DFT results

compound; space group; case; theory; density of states within about 0.2 eV of the Fermi level [states/eV per atom]
SrIr2B2; #70; (001) plane strained biaxially by +4.5%; HSEsol; 0.131